First-principles data

r2SCAN gives an excess nitrogen atom in a-Ta₇₅Si₂₅ (mean over sampled cells, zero-point vibrations neglected) (remark: not checked against measurements; the glass itself settled at a site, which makes this unsure; a most stable site has a host atom moved to another place, and a lower one may have been missed; a learned potential made the glass) an absorption energy per atom at the most stable site relative to N₂ gas of -3.04 eV. optB88-vdW//rev-vdW-DF2 gives H transfer to the surface (SiH₄* → SiH₃* + H*) on the Si-terminated (112) slab of tetragonal WSi₂ with a preadsorbed Cl layer of 8.0 atoms nm⁻² (surface cell area 1.24 nm²) (remark: the same calculation in rev-vdW-DF2 missed its lab check on clean surfaces' barriers; the surface itself rearranges; the layer rearranges into a lower form than its reference; the layer has a lower arrangement that the search missed; counts from the reactant's rearranged layer; may include a further rebuilding of the surface) a forward barrier E_a,fwd, referenced to the adsorbed reactant of 1.79 eV. TASK on r2SCAN geometries gives α-Ga₂O₃ (R-3c) with Ta at 3.12% of the Ga positions and a dopant density of 1.3 × 10²¹ /cm³ (periodic neutral dopants, r2SCAN lattice of the undoped material, dopant site symmetry 1, SOC not included) (remark: not checked against measurements; another form is close in energy, and other methods may prefer it; dopant states pin the Fermi level, so the carrier count is an estimate) a mean energy of the third-lowest majority-spin Ta d level in the conduction band above the valence band edge of 5.99 eV, a bottom of the third-lowest majority-spin Ta d level in the conduction band (above the valence band edge) of 5.95 eV, a top of the third-lowest majority-spin Ta d level in the conduction band (above the valence band edge) of 6.01 eV, a filling of the third-lowest majority-spin Ta d level in the conduction band of 0.0 % and a share on Ta of the third-lowest majority-spin Ta d level in the conduction band of 71 %. r2SCAN+rVV10//rev-vdW-DF2 predicts that the reaction TaCp(CO)4* → TaCp(CO)3* + CO* on N-terminated ε-TaN(10-11) (remark: the same calculation in rev-vdW-DF2 missed its lab check) has a forward barrier E_a,fwd, referenced to the adsorbed reactant of 0.60 eV and an E_TS − E(gas-phase reactant) of -3.79 eV. r2SCAN ΔSCF gives an N atom (bonded to 4 Ti at 1.98 to 2.09 Å; 2.2 Å from the defect's centre; in the electrode's outer plane) at a Ti vacancy (in the electrode's outer plane) in a stack of a-HfO₂ between two TiN(001) contacts (remark: atoms' shifts narrowly missed their lab check; one small model of the interface; the stack has a lower, rebuilt form) a change in the same atom's N 1s binding energy on introducing the defect of -0.68 eV. r2SCAN gives interstitial Ta in zinc-blende GaAs (space group F-43m) (net spin 2 μB at charge +1 and 1 μB at charge 0) (remark: the carrier changes its orbital on the way; one charge would lose its carrier to a band; such barriers missed their lab check, and real ones can be far lower) a classical electron capture barrier at charge +1 from the configuration coordinate diagram of 0.09 eV, a nonradiative electron capture barrier in the Marcus approximation, charge state +1 before capture of 0.08 eV and a Marcus-theory energy barrier to hole capture, initial charge 0 of 0.98 eV. HSE06 on r2SCAN+rVV10 geometries predicts that AlN with dual cation substitution by Li (4.17%) and Ta (4.17%) in the layered-hexagonal (h-BN-type) phase, layers held planar (stress-free, Al₄₄Li₂Ta₂N₄₈ SQS supercell, one configuration) (remark: not checked against measurements) has an E − E_wz of 151.5 meV per formula unit. r2SCAN gives a Ga atom (bonded to 5 O; 3.44 Å from the defect) at an O vacancy holding one H (charge +1; as H on metal; the missing O was bonded to 1 In and 2 Ga; nearest metals Ga at 2.1 Å, In at 2.5 Å, Ga at 2.6 Å, Ga at 3.2 Å and Ga at 3.4 Å) in amorphous indium gallium zinc oxide with an atomic ratio of In:Ga:Zn = 1:4:1 (remark: not checked against measurements; a learned potential made the glass; without the cell's charged background, about 0.2 eV higher per unit of positive charge; with the core hole its sign may differ) a Ga 1s binding energy shift in the initial-state approximation, relative to the Ga mean in the pristine film of -0.25 eV and an initial-state Ga 1s core-level binding energy shift relative to the same atom in the defect-free structure of 0.10 eV. r2SCAN+rVV10 gives polar orthorhombic (Pca21) HfO2 with uncompensated vacancies on 3.12% of the O sites (clamped to the polar phase's (001) plane at -2% biaxial strain, in its own lowest orientation, Hf32O62 cell) a crystal volume per cation-sublattice site of 33.01 Å³ and an average in-plane stress (positive = tensile, negative = compressive) of 0.2 GPa. r2SCAN on HSE06 geometries gives N on O's site next to Zn on In's site in bixbyite In2O3 (space group Ia-3) (charge +1, spin 1/2, on the In site with 6 O at a mean 2.19 Å, about C1 symmetry, nucleus: O with 1 N at 1.37 Å, 1 Zn at 2.15 Å and 1 In at 2.49 Å, 1.37 Å from the atom with the most spin) an e²qQ/h for ¹⁷O of -10.9 MHz and a net spin within the atom's Voronoi cell of 0.240 electrons. optB88-vdW//rev-vdW-DF2 gives Ir(CH₂CHCH₂)₃ on CH₂CHCH₂/Ir(111) at a precoverage of 1.9 CH₂CHCH₂/nm² (surface cell area 1.61 nm²) (remark: the same calculation in rev-vdW-DF2 missed its lab check on clean surfaces; it binds differently on the clean surface) a change in adsorption energy relative to the clean surface (positive = weaker binding) of 0.25 eV. B3LYP-D4/C-PCM gives the second transition state in the aqueous cleavage of the Si-H bond of Si(SiH3)3-H (a cluster model of silicon) by OH⁻ (2 further explicit waters, etchant at 1 mol/L, associative path; at this point: Si-H breaks) a length of the Si–H bond to the leaving group of 2.299 Å and an imaginary frequency (absolute value) of 80 cm^-1.